Task: estimate the r2SCAN+rVV10 result for Cr$_{2}$SnSe$_{5}$ [Cmc2$_{1}$, orthorhombic].
Answer: formation enthalpy -0.7 eV per atom

Task: estimate the r2SCAN+U+rVV10 result for Sn$_{2}$VO$_{6}$ [P4$_{2}$/mnm, tetragonal].
Answer: formation enthalpy -2.1 eV per atom

Q: What does r2SCAN meta-GGA give for CaAl$_{2}$F$_{8}$ [P2$_{1}$/m, monoclinic]?
A: The formation enthalpy is -3.9 eV per atom.

Q: What does r2SCAN+U give for MnO [P63/mmc]?
A: The formation enthalpy is -1.9 eV per atom.
In experiments on MnO (cubic, Fm-3m), the formation enthalpy is -385.1 kJ/mol (298 K).

Task: estimate the r2SCAN meta-GGA result for ThHf$_{2}$Fe$_{9}$ [R3m, rhombohedral].
Answer: formation enthalpy -0.1 eV per atom

Q: What does DFT (PBEsol) give for NbVCo [Imma, orthorhombic]?
A: The formation enthalpy is -0.2 eV per atom.

Q: What does r2SCAN+U give for Cu2FeF6 [Cmcm]?
A: The formation enthalpy is -2.0 eV per atom.

Task: estimate the r2SCAN+rVV10 result for In$_{2}$SiTe$_{6}$ [Cm, monoclinic].
Answer: formation enthalpy -0.1 eV per atom